Computed values

Formula & Space group & Method & Magnetization M [μB per atom] \\
\hline
tetragonal Mn₂ZnAs₂ & P4₂/nmc & r²SCAN & 0.0 \\
rhombohedral Tl₂PbOsO₆ & R3̄ & r²SCAN & 0.0 \\
cubic ordered Ta₀.₅Nb₀.₅Tc & Fm3̄m & r²SCAN & 0.0 \\
hexagonal Pd₂TeI₂ & P6̄m2 & PBE & 0.0 \\
rhombohedral ScGeTe₃ & R3̄ & optB86b-vdW & 0.0 \\
CsInBr3 & Fm-3m & r²SCAN+rVV10 & 0.0 \\
tetragonal CaNiC & P4₂/mmc & r²SCAN & 0.0 \\
BiSbAsF9 & C2 & r²SCAN & 0.0 \\